{"compound": "wurtzite MgS", "space_group": "P63mc", "system": "neutral S vacancy, under +1.6% of biaxial strain in the (0001) plane, 36-atom cell", "method": "DFT (PBEsol)", "mean outward NN displacement Δr around the defect [Å]": -0.204, "maximum host-atom displacement Δr_max [Å]": 0.272}
{"compound": "CaFe2PAs", "space_group": "I4mm", "system": "neutral As-on-P antisite, 25-atom cell", "method": "DFT (PBEsol)", "mean outward NN displacement Δr around the defect [Å]": 0.053, "maximum host-atom displacement Δr_max [Å]": 0.054}
{"compound": "HfTa2NbC4", "space_group": "#12", "system": "V_Ta× center, supercell size: 32 atoms", "method": "DFT (r2SCAN)", "mean outward NN displacement Δr around the defect [Å]": 0.083, "maximum host-atom displacement Δr_max [Å]": 0.128}
{"compound": "ordered In0.5Al0.5P0.5As0.5", "space_group": "#156", "system": "Al_P× center (next to 3 Al and 1 In), supercell size: 36 atoms", "method": "DFT (r2SCAN)", "mean outward NN displacement Δr around the defect [Å]": 0.154, "maximum host-atom displacement Δr_max [Å]": 0.184}